Computed values

crystal  space group  case  theory  remark  result
Cu2SiS2Se  Imm2  -  v2-sregTM  doubtful  hole conductivity effective mass (directional harmonic mean) 1.123 mₑ
YZrInGa  P4mm  lattice fixed to that of ScZrInGa  HISS  -  electronic DOS in a window of about ±0.2 eV centered on the Fermi energy 0.594 states/eV per atom